Zr3Ir2AuAl3 (space group P-62m)
functional: r²SCAN
ε1 at 633 nm: 3.1
imaginary part of the dielectric constant at a wavelength of 633 nm: 27

Ni2RhCu (space group I4/mmm)
functional: r²SCAN
ε1 at 633 nm: -17
imaginary part of the dielectric constant at a wavelength of 633 nm: 28

Ca8RhAu2 (space group C2/m)
functional: r²SCAN
ε1 at 633 nm: -5.6
imaginary part of the dielectric constant at a wavelength of 633 nm: 10

Sc3CuSi2 (space group Pnma)
functional: r²SCAN
ε1 at 633 nm: -0.17
imaginary part of the dielectric constant at a wavelength of 633 nm: 19

Sr3Pd3Zn2 (space group Cmcm)
functional: r²SCAN
ε1 at 633 nm: -5.9
imaginary part of the dielectric constant at a wavelength of 633 nm: 14

Sr2Mg2Pt (space group C2/c)
functional: r²SCAN
ε1 at 633 nm: -7.3
imaginary part of the dielectric constant at a wavelength of 633 nm: 9.9

Hf2NbSn (space group P4/mmm)
functional: r²SCAN
ε1 at 633 nm: 2.4
imaginary part of the dielectric constant at a wavelength of 633 nm: 20

Ag5Se2F2 (space group C2/m)
functional: r²SCAN
ε1 at 633 nm: 5.5
imaginary part of the dielectric constant at a wavelength of 633 nm: 1.2

Ba2Ag3AlGe4 (space group P-4m2)
functional: r²SCAN
ε1 at 633 nm: 4.7
imaginary part of the dielectric constant at a wavelength of 633 nm: 12

TaZn2Ga (space group P4/mmm)
functional: r²SCAN
ε1 at 633 nm: 9.6
imaginary part of the dielectric constant at a wavelength of 633 nm: 14

Nd3Ni6Ga2 (space group Im-3m)
functional: r²SCAN
ε1 at 633 nm: -15
imaginary part of the dielectric constant at a wavelength of 633 nm: 26

LaFeNi3Cu (space group P-6m2)
functional: r²SCAN
ε1 at 633 nm: -8.4
imaginary part of the dielectric constant at a wavelength of 633 nm: 25

cubic Laves phase PrPt2
functional: r²SCAN
ε1 at 633 nm: -0.55
imaginary part of the dielectric constant at a wavelength of 633 nm: 31

CuZnGa3 (space group P-1)
functional: r²SCAN
ε1 at 633 nm: 11
imaginary part of the dielectric constant at a wavelength of 633 nm: 15

NdGa2 (space group P6/mmm)
functional: r²SCAN
ε1 at 633 nm: 11
imaginary part of the dielectric constant at a wavelength of 633 nm: 8.5

Zr2PdGa8 (space group P4/mmm)
functional: r²SCAN
ε1 at 633 nm: -2.6
imaginary part of the dielectric constant at a wavelength of 633 nm: 21

Ti5Co4Ga (space group P4/mmm)
functional: r²SCAN
ε1 at 633 nm: 12
imaginary part of the dielectric constant at a wavelength of 633 nm: 20

MnB2 (space group Immm)
functional: r²SCAN
ε1 at 633 nm: 15
imaginary part of the dielectric constant at a wavelength of 633 nm: 17

RhAg2Zn3 (space group Cmmm)
functional: r²SCAN
ε1 at 633 nm: -9.2
imaginary part of the dielectric constant at a wavelength of 633 nm: 11

YbRh3B2 (space group P6/mmm)
functional: r²SCAN
ε1 at 633 nm: -0.62
imaginary part of the dielectric constant at a wavelength of 633 nm: 20

La5PdGe2 (space group Pbam)
functional: r²SCAN
ε1 at 633 nm: -0.49
imaginary part of the dielectric constant at a wavelength of 633 nm: 17

Y2Pd4InSn (space group P-3m1)
functional: r²SCAN
ε1 at 633 nm: -5.1
imaginary part of the dielectric constant at a wavelength of 633 nm: 6.8

Ca2Mg3Ag (space group P63/mmc)
functional: r²SCAN
ε1 at 633 nm: -16
imaginary part of the dielectric constant at a wavelength of 633 nm: 7.1

Ba2Pd6GeTe (space group C2/m)
functional: r²SCAN
ε1 at 633 nm: 4.8
imaginary part of the dielectric constant at a wavelength of 633 nm: 17